Computed values

1. Zr6NiAu2 [No. 189]: r2SCAN interband ε2 at 3 eV 12, interband ε2 at 5 eV 7.5
2. C22H34MnN6O12 [P-1]: r2SCAN+rVV10 formation energy from the elements -0.5 eV/atom
3. Ba3Rh2RuO9 [No. 160]: r2SCAN shifted to the HSE06 gap zero-frequency electronic refractive index 2.82, high-frequency relative permittivity 7.95, index of refraction at 589 nm 2.91, long-wavelength Δn 0.794, birefringence value (Δn) at λ = 589 nm 0.319, optical absorption edge at 1 μm⁻¹ (direct transitions only) 1.51 eV
4. HfZrAs [No. 62]: r2SCAN formation energy from the elements -1.0 eV/atom
5. ordered BaGa2Sn0.5Ge1.5 [No. 115]: r2SCAN formation energy from the elements -0.4 eV/atom
6. Mo2RuSi [No. 71]: r2SCAN electric field gradient Vzz at Mo 4.91 ×10²¹ V/m², asymmetry parameter η of the Mo EFG tensor 0.13, magnitude of e²qQ/h at the Mo site 2.61 MHz, highest pure quadrupole resonance frequency of molybdenum 0.781 MHz, electric field gradient Vzz at Ru 8.23 ×10²¹ V/m², asymmetry parameter η of the Ru EFG tensor 0.15
7. NiTi(PO4)2 [No. 146]: r2SCAN+U shifted to the HSE06 gap optical absorption edge at 1 μm⁻¹ (direct transitions only) 3.77 eV, calculated absorption threshold measured from the band-gap energy 0.17 eV, optical absorption edge at 10 μm⁻¹ (direct transitions only) 4.22 eV, linear absorption coefficient (direct transitions, 589 nm) 0.00 per μm, ideal solar cell efficiency η (thickness L = 0.5 μm, direct absorption) 0.5 %
8. LaYNiRh [No. 38]: r2SCAN width of the hyperbolic region 0.00 eV, mean ε2 over 800–2500 nm (interband only, no Drude term) 30